Simulation summary

* subsurface interstitial F under the Si-terminated hexagonal MoSi2(10-11) surface, least tightly bound of 4 adsorbed F per cell (5.6 per nm²), incorporated at its most favorable site 2.15 to 4.3 Å into the slab, with the others kept on the surface: RPBE on rescaled rev-vdW-DF2 geometries (remark: the same calculation in rev-vdW-DF2 missed its lab check on pure metals; metastable, as a structure with a displaced host atom lies lower) relative energy (on-surface fluorine taken as zero) 5.21 eV